Compound & Case & Method & Remark & Infrared intensity per cell for polarization perpendicular to the surface [km/mol] \\
\hline
OH-terminated amorphous InGaZnO4 (6.9 OH nm⁻²) & band of the twist of SiH2 bonded to two O (mixed with the bend of OH bonded to two Zn; one mode per cell) at the reacting site after the step O-H* + O-SiH3* → (O)2SiH2* + H2 (earlier: SiH3(NiPr2) binds at O-H and loses NiPr2 as HNiPr2), in-plane cell area of 1.2 nm² & DFT (PBEsol) & not checked against measurements; one small patch, and a learned potential made the glass; the product may have lower forms & 0.2 \\